Compound  Symmetry  System  Functional  Remark  Result  lab value
BiAsSeTe2  P2/m  -  r2SCAN+D3(BJ)  -  electron effective mass 0.11 m_e  -
Ta5Pb  Cmmm, no. 65  -  HSE06  -  volume 18.8 Å³/atom  -
ZrNbMoN3  P6_322, no. 182  -  LDA  -  formation energy -1.33 eV/atom  -
BaFe2PAs  I4mm  +1.5% uniaxial strain along [100]  HSE06  -  calculated band gap 0.00 eV  -
Zr3CuAl3Ge2  P-62m, no. 189  -  r2SCAN+SOC  doubtful: the average over energy may be far from the value at the Fermi level itself, and can even change the other way  density of states within about 0.2 eV of the Fermi level 0.267 states/eV per atom  -
Cu4SnSb  R-3m, no. 166  -  PET-OMAD-S (machine-learned potential)  -  shear modulus (Hill average) 16.64 GPa; Young's modulus (Hill average) 47.21 GPa; Poisson's ratio (Hill average) 0.418; longitudinal speed of sound in a polycrystal 3.775 km/s; transverse speed of sound in a polycrystal 1.414 km/s; elastic Debye temperature 187.9 K  -
Rb2Ga2SiGe  P-6m2, no. 187  -  LDA  -  volume 27.9 Å³/atom  -
NbRuIr2  P4/mmm  -  r2SCAN  -  volume 14.7 Å³/atom  -
BaMgGa  P4/nmm, no. 129  -  LAK  -  volume 31.7 Å³/atom  -
MgCd2ZnTe4  Pmm2  -  HSE06  -  calculated smallest direct gap 2.049 eV  -
Sc2HfTe4  Cmmm  +2% biaxial strain in the (001) plane, other dimensions held  PBEsol  without LO-TO splitting  highest zone-center phonon 221 cm-1  -
LiNbSO6  R3, no. 146  -  PBEsol  -  elastic constant C33 333.3 GPa; elastic constant C44 157.6 GPa; Poisson's ratio (Hill average) 0.175; longitudinal speed of sound in a polycrystal 8.562 km/s; transverse speed of sound in a polycrystal 5.372 km/s; elastic Debye temperature 831.1 K  -
Pb2MgSSe2  Imm2, no. 44  -0.75% axial strain in the [100] direction  TM  -  volume 25.0 Å³/atom  -
SrSiO3  P212121  -  r2SCAN  -  formation energy -3.23 eV/atom  SrSiO3 (C2/c): formation enthalpy -390.4 kcal/mol (298 K)
BaHfSe3  P-1, no. 2  -  HSE06  -  lattice constant a 6.537 Å; lattice constant b 7.239 Å; lattice constant c 7.245 Å; density 6.269 g/cm³; mean distance to the nearest neighbour 2.792 Å  -
Mg2Zn2SnWO8  C2/m, no. 12  -  HSE06  doubtful  calculated band gap 0.50 eV  -
magnesium peroxide (MgO2)  Pa-3, no. 205  -1% isotropic strain within the (001) plane  r2SCAN  -  lowest optical phonon at the zone centre (negative if imaginary) 224.7 cm⁻¹; mean electronic relative permittivity 2.852; long-wavelength refractive index (mean over directions) 1.689  -
Gd2Cu2GeSn  P-6m2  -  HSE06  -  formation energy -0.66 eV/atom  -
FeGa  Pm-3m  -  PBEsol  without LO-TO splitting  highest zone-center phonon 266 cm-1  -
Hg3PI3  Pm  -  r2SCAN  without LO-TO splitting  highest zone-center phonon 331 cm-1  -
gamma''-NbNi3  I4/mmm, no. 139  +1% uniaxial deformation along [110], cell otherwise fixed  r2SCAN  -  lowest optical phonon at the zone centre (negative if imaginary) 178.8 cm⁻¹  -
tetragonal STO  I4/mcm, no. 140  [110], [001] shear strain component = +3.6%  N12  -  lowest optical phonon at the zone centre (negative if imaginary) -120.7 cm⁻¹  -
LiTaIrAl  F-43m, no. 216  -  vdW-DF-cx  -  formation energy -0.64 eV/atom  -
Y3Co2Ga  P4/mmm, no. 123  -2.25% isotropic strain within the (001) plane  AM05  -  magnetic moment 0.15 μB/atom  -